Simulation summary

rev-vdW-DF2 gives ordered Ga0.75Al0.25Te0.25Se0.75 (No. 156) (external pressure of 4 GPa) a hole conductivity effective mass (directional harmonic mean) of 0.172 m_0. r²SCAN predicts that PbAl2SnO6 (Amm2) has an E_form of -2.30 eV atom⁻¹.